First-principles data

amorphous In-Ga-Zn-O (In:Ga:Zn = 3:1:1), O atom (bonded to 2 In and 1 Ga; 2.90 Å from the defect) at an O vacancy (charge 0; the missing O was bonded to 3 In and 1 Ga; nearest metals Ga at 1.6 Å, In at 1.8 Å, In at 2.4 Å, In at 2.7 Å and In at 3.4 Å)
functional: LAK on r²SCAN geometries
remark: such values missed their lab check; a learned potential made the glass
quadrupole coupling C_Q of ¹⁷O: 5.21 MHz

glassy InGaZnO₄, O atom (bonded to 1 In and 2 Ga at 1.89 to 2.28 Å), defect-free, quenched sample 5
functional: HSE06 on r²SCAN geometries
remark: such values missed their lab check; a learned potential made the glass
quadrupole coupling C_Q of ¹⁷O: 3.82 MHz